{"compound": "PdGa6", "space_group": "Cmcm", "method": "r2SCAN", "abs. cross section per particle volume (small sphere in water, 400–700 nm) [μm²/μm³]": 7.8, "abs. cross section per particle volume (small sphere in water, 700–1350 nm) [μm²/μm³]": 2.0}
{"compound": "MgMoO4·H2O", "space_group": "P-1", "method": "r2SCAN", "average volume of magnesium atoms by Bader partitioning [Å³]": 4.7, "average volume of molybdenum atoms by Bader partitioning [Å³]": 10.9, "average volume of oxygen atoms by Bader partitioning [Å³]": 16.9, "average volume of hydrogen atoms by Bader partitioning [Å³]": 1.9}
{"compound": "Ni2PdPt2", "space_group": "C2/m, no. 12", "method": "r2SCAN", "Pd NQCC (absolute value) [MHz]": 33.4, "highest nuclear quadrupole resonance frequency of palladium [MHz]": 9.13}
{"compound": "BaCuSn2", "space_group": "Cmmm, no. 65", "system": "119Sn Mössbauer spectrum", "method": "r2SCAN", "average isomer shift relative to CaSnO3 or SnO2 [mm/s]": 2.09}
{"compound": "Ba4TeSeI2", "space_group": "P2/m, no. 10", "method": "r²SCAN+rVV10", "N(E_F) [per eV per atom]": 0.46}
{"compound": "Zr2TiInN", "space_group": "P4/mmm", "method": "r2SCAN", "ħω_p (intraband, unscreened) [eV]": 1.89, "minimum Drude plasma frequency over polarization directions [eV]": 1.59, "lowest plasmon excitation energy [eV]": 15.92, "solar absorptance of an opaque sample [%]": 47, "luminous transmittance T_lum for a 10 nm thin film [%]": 20, "hyperbolic spectral bandwidth Δ(ħω) [eV]": 0.00}
{"compound": "Sr2Au3Ga4Si", "space_group": "P-4m2, no. 115", "method": "r2SCAN", "hyperbolic spectral bandwidth Δ(ħω) [eV]": 0.00, "avg. Im ε_inter for λ from 800 to 2500 nm": 43}
{"compound": "InGa3Bi", "space_group": "C2/m", "method": "r2SCAN", "ε″ (interband, 0.5 eV)": 218, "ε″ (interband, 0.75 eV)": 146, "ε″ (interband, 1 eV)": 92, "ε″ (interband, 1.25 eV)": 64, "ε″ (interband, 1.5 eV)": 46, "ε″ (interband, 2 eV)": 25}
{"compound": "NiPd", "space_group": "Pmma, no. 51", "method": "r2SCAN", "reflectance (λ = 450 nm) [%]": 61, "reflectance (λ = 550 nm) [%]": 63, "reflectance (λ = 633 nm) [%]": 66, "reflectance (λ = 650 nm) [%]": 67}
{"compound": "Ba2Rh3IrO12", "space_group": "R3m, no. 160", "method": "r2SCAN", "N(E_F) [per eV per atom]": 0.43}
{"compound": "Y3Al3Ge2", "space_group": "Cmcm, no. 63", "method": "r2SCAN", "L* value": 77, "color coordinate a*": 1, "b* (CIELAB color)": 1, "CIELAB chroma C*": 2}
{"compound": "Mn9Fe4Ga11", "space_group": "Cmmm, no. 65", "method": "r2SCAN", "Mn 3d projected DOS at the Fermi level (states/eV per Mn atom)": 0.70, "Fe 3d projected DOS at the Fermi level (states/eV per Fe atom)": 0.63, "Ga 4s projected DOS at the Fermi level (states/eV per Ga atom)": 0.030, "Ga 4p projected DOS at the Fermi level (states/eV per Ga atom)": 0.23}
{"compound": "Sc3Al", "space_group": "Pm-3m", "method": "r2SCAN", "cell volume per atom [Å3/atom]": 21.9}
{"compound": "Sr2Cu2Cl7", "space_group": "C2/m, no. 12", "method": "r²SCAN+rVV10", "ΔE_f [eV per atom]": -1.83}
{"compound": "Ta2O5 (ditantalum pentoxide)", "space_group": "C2/m, no. 12", "method": "r²SCAN + SOC", "r2SCAN-calculated gap including spin-orbit effects [eV]": 3.67, "experiment": "Ta2O5 (phase not stated): band gap = 4.0 eV (approximate)"}
{"compound": "C5H5CuIN3O", "space_group": "C2/c, no. 15", "method": "r²SCAN+rVV10", "pressure coefficient of the band gap dE_g/dP [meV/GPa]": -21.4, "calculated change in band gap per unit volumetric strain [eV]": 0.35, "calculated rate of change of the minimum vertical gap with the natural logarithm of volume [eV]": 0.47, "bulk modulus [GPa]": 16.4}
{"compound": "Li2BaSnS4", "space_group": "I-42m, no. 121", "method": "r2SCAN", "effective mass of electrons in the (001) plane [m₀]": 0.67, "electron effective mass along the c axis [m₀]": 0.57}
{"compound": "Sr2Pt6SiP", "space_group": "R-3m, no. 166", "method": "r2SCAN", "average volume of strontium atoms by Bader partitioning [Å³]": 18.5, "average volume of platinum atoms by Bader partitioning [Å³]": 23.0, "average volume of silicon atoms by Bader partitioning [Å³]": 9.4, "average volume of phosphorus atoms by Bader partitioning [Å³]": 13.1}
{"compound": "Ta6Mo5Au", "space_group": "Immm", "method": "r2SCAN", "5d orbital population per Ta atom (occupied states)": 3.9, "E_F-referenced center of mass of the occupied Ta 5d partial DOS [eV]": -2.39, "4d orbital population per Mo atom (occupied states)": 5.4, "E_F-referenced center of mass of the occupied Mo 4d partial DOS [eV]": -2.21, "5d orbital population per Au atom (occupied states)": 9.4, "E_F-referenced center of mass of the occupied Au 5d partial DOS [eV]": -6.03}
{"compound": "CuCrP2S6", "space_group": "P21/c", "method": "r²SCAN+rVV10", "average volume of copper atoms by Bader partitioning [Å³]": 14.8, "average volume of chromium atoms by Bader partitioning [Å³]": 10.2, "average volume of phosphorus atoms by Bader partitioning [Å³]": 11.1, "average volume of sulfur atoms by Bader partitioning [Å³]": 24.9}
{"compound": "MgB2O(OH)6", "space_group": "P4_2/n, no. 86", "method": "HSE06", "calculated band-gap energy [eV]": 7.60}
{"compound": "CdFe2AsO4", "space_group": "C2/c, no. 15", "method": "r²SCAN+U", "conduction-band density-of-states effective mass [m₀]": 0.68, "effective density of states for electrons at T = 300 K [cm^-3]": 1.4e+19, "CB1–CB2 separation within the CBM spin channel [eV]": 1.03, "effective mass (holes) [m₀]": 0.20, "density-of-states mass m_d* for holes [m₀]": 0.78, "300 K effective density of valence-band states N_V [cm^-3]": 1.7e+19}
{"compound": "MgRhPt2", "space_group": "P4/mmm, no. 123", "method": "r2SCAN", "Rh 4d projected DOS at the Fermi level (states/eV per Rh atom)": 0.93, "Pt 5d projected DOS at the Fermi level (states/eV per Pt atom)": 0.55}
{"compound": "Na2AgSnCl8", "space_group": "P-1, no. 2", "method": "r²SCAN+rVV10", "antiferromagnetic transition temperature [K]": 23, "magnetic transition temperature from mean-field theory (MFT) [K]": 33, "paramagnetic Curie–Weiss temperature [K]": -34, "magnon band width [meV]": 17, "maximum magnon velocity [km s⁻¹]": 16, "minimum spin-wave velocity [km s⁻¹]": 4.4}
{"compound": "YZn3Ga", "space_group": "I4mm", "method": "r2SCAN", "real dielectric function ε_1(633 nm)": -0.20, "imaginary part of the dielectric function at 633 nm": 15}
{"compound": "Li2Tl2NpSe4", "space_group": "C2/m, no. 12", "method": "HSE06", "calculated E_g^dir [eV]": 2.14}
{"compound": "Sc2PuBr6", "space_group": "C2/m, no. 12", "method": "r²SCAN+rVV10", "calculated band-gap energy [eV]": 0.34}
{"compound": "CaLaPtZn", "space_group": "Amm2, no. 38", "method": "r2SCAN", "remark": "metallic, and in good metals electrons carry most of the heat", "electronic thermal conductivity at 300 K from the Wiedemann–Franz law (PBEsol+SOC) [W/m-K]": 15, "B/G": 2.66, "longitudinal sound velocity [km s⁻¹]": 3.45, "transverse elastic wave velocity v_t [km s⁻¹]": 1.73, "average speed of sound [km s⁻¹]": 1.94, "Debye temp. [K]": 197, "κ_L,min [W/m-K]": 0.45}
{"compound": "MgHfCuIn", "space_group": "P4mm, no. 99", "method": "r2SCAN", "ħω_p (intraband, unscreened) [eV]": 4.48, "minimum Drude plasma frequency over polarization directions [eV]": 3.92, "lowest plasmon excitation energy [eV]": 13.34, "solar absorptance of an opaque sample [%]": 41, "luminous transmittance T_lum for a 10 nm thin film [%]": 20, "hyperbolic spectral bandwidth Δ(ħω) [eV]": 0.00}
{"compound": "La4Te7", "space_group": "P-42m, no. 111", "method": "r²SCAN+rVV10", "ε″ (interband, 0.5 eV)": 3.9, "ε″ (interband, 0.75 eV)": 1.1, "ε″ (interband, 1 eV)": 0.63, "ε″ (interband, 1.25 eV)": 0.64, "ε″ (interband, 1.5 eV)": 0.95, "ε″ (interband, 2 eV)": 2.7}
{"compound": "CaMn2Al9", "space_group": "P6/mmm, no. 191", "method": "r2SCAN", "principal EFG component V_zz at the Ca site [×10²¹ V/m²]": 2.89, "(V_xx − V_yy)/V_zz at the Ca site": 0.03, "Ca NQCC (absolute value) [MHz]": 2.85, "highest nuclear quadrupole resonance frequency of calcium [MHz]": 0.611, "principal EFG component V_zz at the Mn site [×10²¹ V/m²]": 1.71, "(V_xx − V_yy)/V_zz at the Mn site": 0.20}
{"compound": "C12H12O4", "space_group": "P2_1, no. 4", "method": "r²SCAN+rVV10", "ΔE_f [eV per atom]": -0.30}